## sphalerite ZnSe, complex of hydrogen in an interstitial position and chlorine at the selenium position, defect charge 0, point group C2v
PBEsol at r2SCAN's lattice results
mean distance from H to 2 Zn neighbours (for the defect's H, 64-site cell, one k-point): 1.705 Å
mean distance from Cl to 2 Zn neighbours (for the defect's Cl, 64-site cell, one k-point): 2.361 Å